Y4Zr2CN5 (C2/m) | r²SCAN | mean distance from N to its 6 nearest neighbours: 2.408 Å | mean distance from C to its 6 nearest neighbours: 2.411 Å